triclinic ordered Mo0.25W0.75O3 in P1, No. 1 | DFT-HSE06 (remark: doubtful) | hole conductivity effective mass (directional harmonic mean) 1.639 m_0